Calculated properties

## RbMnVBr6 [P312], (11-20) surface, 10.0 Å film
hybrid DFT (HSE06) results
net moment: 0.78 μB/atom

## Ti<sub>3</sub>TaMn<sub>2</sub>, (101) thin film, about 11 Å thick (on the ordered crystal's own axes)
DFT (LDA) results
net moment: 0.17 μB/atom

## UO<sub>2</sub>Br, two-dimensional structure
optB86b-vdW+U+SOC results
net moment: 0.19 μB/atom

## CrSeBr [P3m1]
rVV10+SOC results
net moment: 1.00 μB/atom

## FeCo<sub>6</sub>Ni<sub>2</sub> [Immm], (010) face, 11.0 Å film
DFT (r2SCAN) results
net moment: 1.73 μB/atom

## Ta<sub>2</sub>VFe [P4/mmm], (110) face, 6.5 Å film
hybrid DFT (HSE06) results
net moment: 0.75 μB/atom

## Hägg carbide (Fe<sub>5</sub>C<sub>2</sub>), (001) face, 9.7 Å film
DFT (r2SCAN) results
net moment: 1.68 μB/atom

## TiCo<sub>4</sub>Ni [F-43m]
DFT (PBEsol) results
net moment: 0.87 μB/atom